formula  space group  method  remark  energy of mixing from CuBS2 and AuBS2 in the P21 structure [meV/atom]
CuAuB₂S₄  P1, triclinic  DFT (LDA)  doubtful: it includes the strain energy of another functional's geometry  10.13